With optB88-vdW on rev-vdW-DF2 geometries, we obtain for an ordered monolayer of the carboxylic acid C7H6O2 (R-COOH → RCOO* + ½ H2, R = phenyl) on (100) face of bare copper (coverage 3.94 molecules nm⁻², 2 per surface cell) (remark: not checked against measurements; noisy by about 0.05 eV) a substrate work function before coating of 4.86 eV.
With optB88-vdW on rev-vdW-DF2 geometries, we obtain for an ordered monolayer of the alkyne C20H38 (R-C≡CH → RCC* + ½ H2, R = octadecyl) on (110) face of bare molybdenum (coverage 4.77 molecules nm⁻², 1 per surface cell) (remark: not checked against measurements; noisy by about 0.05 eV) a substrate work function before coating of 4.85 eV.
Calculations on an ordered monolayer of the thiol C10H5F17S (R-SH → RS* + ½ H2, R = 1H,1H,2H,2H-perfluorodecyl) on (111) face of bare gold (coverage 3.43 molecules nm⁻², 1 per surface cell) with r2SCAN+rVV10 on rev-vdW-DF2 geometries (remark: not checked against measurements; without the herringbone reconstruction) yield a substrate work function before coating of 5.28 eV.
Calculations on an ordered monolayer of the thiol C2H6S (R-SH → RS* + ½ H2, R = ethyl) on (0001) face of bare ruthenium (coverage 3.97 molecules nm⁻², 1 per surface cell) with optB88-vdW on rev-vdW-DF2 geometries (remark: not checked against measurements; noisy by about 0.05 eV) yield a substrate work function before coating of 5.32 eV.
With optB88-vdW on rev-vdW-DF2 geometries, we obtain for an ordered monolayer of the thiol C12H23F3S (R-SH → RS* + ½ H2, R = 12,12,12-trifluorododecyl) on (0001) face of bare cobalt (coverage 4.76 molecules nm⁻², 1 per surface cell) (remark: not checked against measurements; noisy by about 0.05 eV) a substrate work function before coating of 5.24 eV.
Calculations on an ordered monolayer of the amine C4H11N (R-NH2 → RNH2*, R = butyl) on (110) face of bare tungsten (coverage 3.54 molecules nm⁻², 1 per surface cell) with optB88-vdW on rev-vdW-DF2 geometries (remark: not checked against measurements; noisy by about 0.05 eV) yield a substrate work function before coating of 5.05 eV.
With BEEF-vdW on rev-vdW-DF2 geometries, we obtain for an ordered monolayer of the thiol C6H5F9S (R-SH → RS* + ½ H2, R = 1H,1H,2H,2H-perfluorohexyl) on (111) face of bare silver (coverage 2.32 molecules nm⁻², 1 per surface cell) (remark: not checked against measurements) a substrate work function before coating of 4.65 eV.